Compound & Symmetry & Case & Functional & Calculated bandgap [eV] \\
\hline
Al6Sc2Zr(10-10) & P6/mmm & 19.9 Å film & SG4 & 0.00 \\
Ge3Zr & - & (001) film, about 10 Å thick, with Y for the outermost Zr & HSE06 & 0.00 \\